Computed values

crystal & symmetry & case & functional & remark & result \\
\hline
monoclinic ordered SnPtS3.5Te0.5 & Cm & +3.6% shear deformation between [001] and [010] & r2SCAN meta-GGA & without LO-TO splitting & highest zone-center phonon 337 cm-1 \\
rhombohedral GeGa2Te4 & R-3m & - & DFT-LDA & - & formation energy -0.2 eV/atom \\
K4PtP2S8 & P-1 & - & DFT (PBEsol) & without LO-TO splitting & highest zone-center phonon 590 cm-1 \\
trigonal ZnAg & P-3m1 & - & DFT (PBEsol) & - & resistivity times mean free path, ρλ (in the basal plane) 9.494 10⁻¹⁶ Ω m²; resistivity times mean free path, ρλ (along c) 8.751 10⁻¹⁶ Ω m² \\
Al4P3As & P-4m2 & - & HSE06 hybrid DFT & - & formation energy -0.7 eV/atom \\
Ca2LaN2 & R-3m & - & HSE06+D3(BJ) & - & density of states within about 0.2 eV of the Fermi level 0.135 states/eV per atom \\
tetragonal NaLiTe & P42/mmc & - & DFT (PBEsol) & - & bulk modulus 24 GPa \\
rhombohedral HfNb3S6 & R-3 & - & DD-r2SCANH & - & computed band gap 1.1 eV \\